Computed values

When N_O in a-InGaZnO<sub>4</sub> (cooling rate 3 K/ps) (O site, original bond lengths 1.82 Å (Ga), 1.91 Å (Zn), 2.07 Å (In)) is calculated with DD-PBE0 (remark: a learned potential made the glass; not checked against measurements, and a related check on crystals missed; one site in one model), the incorporation energy of ½N<sub>2</sub> into the O vacancy (initial charge 0, final charge -1, Fermi energy at the CBM, negative if exothermic) is -0.11 eV and the incorporation energy of ½N<sub>2</sub> into the O vacancy (initial charge +2, final charge -1, Fermi energy at the CBM, negative if exothermic) is -2.55 eV.